DFT results

compound; space group; theory; smallest separation between two non-hydrogen atoms [angstrom]
ordered Si₀.₅Ge₀.₅; Cm, no. 8; PBEsol; 2.352